Crystal	Case	Theory	Remark	Result
F2 adsorbed on Si0.5Ge0.5(100)-(2×1), with one Cl on each dimer atom	coverage 0.82 per nm², intact	r²SCAN+rVV10	one random arrangement of the alloy; at best metastable, as a reacted form is lower in r2SCAN+rVV10	closest-contact distance between adsorbate F and surface Cl atoms not bonded to each other 2.67 Å; largest change in F-F bond length on adsorption 0.026 Å
CH3F adsorbed on Si(100)-(2×1), with one Cl on each dimer atom	coverage 0.85 per nm², intact	r²SCAN+rVV10	-	closest-contact distance between adsorbate F and surface Cl atoms not bonded to each other 3.19 Å; largest Δr(C–F) upon adsorption 0.005 Å; largest Δr(C–H) upon adsorption 0.001 Å